Calculations on Pd at the Rh position (PdRh) in RhCo₂ in Fd3̄m, No. 227 (1 in every 8 substituted) with DFT-LDA (remark: doubtful: the average over energy may be far from the value at the Fermi level itself, and can even change the other way) yield a spin polarisation near the Fermi level of -54.78 %.
With HSE06 hybrid DFT, we obtain for Pd at the Ni position (PdNi) in RhCo₃Ni₂Al₆ in Fmmm, No. 69 (1 in every 4 substituted) (remark: doubtful) a spin polarisation near the Fermi level of 13.36 % and a net spin moment of the cell of 7.686 μB.
With r2SCAN meta-GGA, we obtain for cubic BaFeO3 in Pm-3m (remark: doubtful) a spin polarisation near the Fermi level of 14.42 %.
Calculations on Mg₂NdSi₂ in P4/mmm, No. 123 with r2SCAN meta-GGA yield a spin polarisation near the Fermi level of 64.71 % and a largest spin moment on one atom of 2.978 μB.
With r2SCAN meta-GGA, we obtain for BaScV₂O₈ in P3̄m1, No. 164 a spin polarisation near the Fermi level of -51.84 % and a largest spin moment on one atom of 0.147 μB.
Calculations on the (001) surface plane of NiCu in C2/m, No. 12 (15.4 Å slab) with DFT (PBEsol) (remark: doubtful) yield a spin polarisation near the Fermi level of -4.13 %.
With r²SCAN+rVV10, we obtain for the (110) surface of Mg4MnPd5 in P4/mmm (4.3 Å film) (remark: not the ground state) a spin polarisation near the Fermi level of -5.04 % and a largest spin moment on one atom of 4.375 μB.
With r²SCAN+rVV10, we obtain for a neutral native In interstitial (Inᵢ) in InCoF₆ in R3̄, No. 148 (32 atoms per supercell) a spin polarisation near the Fermi level of -100 %, a net spin moment of the cell of 13 μB and a largest spin moment on one atom of 2.989 μB.
With HSE06 hybrid DFT, we obtain for the (110) surface plane of CoPt₃ in Pmmm, No. 47 (6.6 Å slab) (remark: doubtful) a spin polarisation near the Fermi level of -36.25 %.
Calculations on the (001) surface plane of FeZn₂ in Cmcm, No. 63 (10.5 Å slab) with DFT (PBEsol) (remark: doubtful) yield a spin polarisation near the Fermi level of -35.09 %.
Calculations on the (110) surface plane of Sc₄AgCu in P4/mmm, No. 123 (6.9 Å slab) with r2SCAN meta-GGA yield a spin polarisation near the Fermi level of 4.45 %.
Calculations on O at the F position (O_F) in MgVF₆ in R3̄, No. 148 (1 in every 24 substituted) with DFT (PBEsol) yield a spin polarisation near the Fermi level of 89.76 %, a net spin moment of the cell of 3 μB and a largest spin moment on one atom of 0.811 μB.
Calculations on the (110) surface plane of MnCu₂Al Heusler alloy in Fm3̄m, No. 225 (4.1 Å slab) with HSE06 hybrid DFT (remark: doubtful) yield a spin polarisation near the Fermi level of -19.72 %.
With r2SCAN meta-GGA, we obtain for the (001) surface plane of NaReF₆ in Fm3̄m, No. 225 (4.2 Å slab) a spin polarisation near the Fermi level of 100 % and a largest spin moment on one atom of 1.106 μB.
With DFT (PBEsol), we obtain for MgCo₂O₃ in Immm, No. 71 (remark: not the ground state; doubtful) a spin polarisation near the Fermi level of -75.40 %.
Calculations on Fe substituting for Pt in PtAu2 in I4/mmm (1 in 9) with r2SCAN meta-GGA yield a spin polarisation near the Fermi level of -16.55 % and a largest spin moment on one atom of 3.583 μB.
Calculations on the (100) surface plane of Cu2Sb-type MnAlGe (3.8 Å slab) with DFT (PBEsol) (remark: doubtful) yield a spin polarisation near the Fermi level of -43.61 %.
Calculations on HfZr2Co3 in P-3m1 with DFT (PBEsol) (remark: doubtful) yield a spin polarisation near the Fermi level of 1.48 %.
Calculations on Sc at the vanadium position (Sc_V) in Y₂V₂O₇ in Fd3̄m, No. 227 (1 in every 8 substituted) with r2SCAN meta-GGA yield a spin polarisation near the Fermi level of 99.94 %, a net spin moment of the cell of 6 μB and a largest spin moment on one atom of 0.863 μB.
With DFT (PBEsol), we obtain for a film, in (100) orientation, of Ti₂Pd₂In (thickness ≈ 11 Å, indices referred to the ordered cell, Ag substituted for the outermost Pd) a spin polarisation near the Fermi level of 5.08 % and a largest spin moment on one atom of 0.897 μB.
With HSE12s, we obtain for Pd at the Ag position (PdAg) (next to 4 Ag, 5 Co and 3 Cu) in Co₂Ag₂Cu₃ in Cm, No. 8 (1 in every 10 substituted) (remark: doubtful: the run may have ended in a false, metastable or unconverged electronic or spin state) a spin polarisation near the Fermi level of -15.63 %, a net spin moment of the cell of 19.87 μB and a largest spin moment on one atom of 2.069 μB.
With r2SCAN meta-GGA, we obtain for the (11-20) surface of CoCu2Al4 in R-3m (5.5 Å film) (remark: doubtful) a spin polarisation near the Fermi level of -2.83 %.
With r2SCAN meta-GGA, we obtain for the (100) surface plane of RuCo₂CuAl₄ in I4/mmm, No. 139 (3.9 Å slab) a spin polarisation near the Fermi level of 20.86 % and a largest spin moment on one atom of 1.670 μB.
Calculations on the (110) surface plane of FeCo₆Ni₂ in Immm, No. 71 (9.3 Å slab) with DFT-LDA (remark: doubtful) yield a spin polarisation near the Fermi level of -72.51 %.
With DFT (PBEsol), we obtain for Mn substituting for Al in PdAl2 in Fm-3m (1 in 32) a spin polarisation near the Fermi level of -2.70 %, a net spin moment of the cell of 3.861 μB and a largest spin moment on one atom of 3.765 μB.
With DFT (PBEsol), we obtain for Br at the O position (BrO) in Ba₂ScIrO₆ in Fm3̄m, No. 225 (1 in every 18 substituted) (remark: doubtful: the cells may be in different spin or electronic states, so their differences needn't come from the stated change) a spin polarisation near the Fermi level of -18.01 %, a net spin moment of the cell of 2.541 μB and a largest spin moment on one atom of 0.684 μB.
Calculations on Mo at the vanadium position (Mo_V) (site 1 of 2) in TiTaV₂O₆ in R3, No. 146 (1 in every 8 substituted) with r2SCAN meta-GGA yield a spin polarisation near the Fermi level of -29.47 %, a net spin moment of the cell of 19 μB and a largest spin moment on one atom of 2.169 μB.
With r2SCAN meta-GGA, we obtain for the (100) surface plane of MnAuZn₂ in I4̄m2, No. 119 (4.0 Å slab) (remark: doubtful) a spin polarisation near the Fermi level of -22.79 %.
With r²SCAN+rVV10, we obtain for Sr₂NiZn₂P₃ in P6₃/mmc, No. 194 (remark: doubtful) a spin polarisation near the Fermi level of -22.47 %.
With optPBE-vdW, we obtain for the (101) surface plane of Co₅InAl₄ in P4/mmm, No. 123 (11.1 Å slab) (remark: doubtful) a spin polarisation near the Fermi level of -20.27 %.
Calculations on the (101̄0) surface plane of Zr₂CoGa₃ in P6₃/mmc, No. 194 (4.5 Å slab) with r2SCAN meta-GGA (remark: doubtful) yield a spin polarisation near the Fermi level of 6.26 %.
Calculations on N at the O position (NO) in CaLa₂CrO₆ in R3̄, No. 148 (1 in every 18 substituted) with r2SCAN meta-GGA yield a spin polarisation near the Fermi level of 99.99 %, a net spin moment of the cell of 5 μB and a largest spin moment on one atom of 1.749 μB.